* HfCrCo (Amm2), neutral vacancy on the Cr sublattice (next to 2 Co, 4 Cr and 6 Hf), periodic cell with 36 atoms: DFT (r2SCAN) electronic DOS in a window of about ±0.4 eV centered on the Fermi energy 1.054 states/eV per atom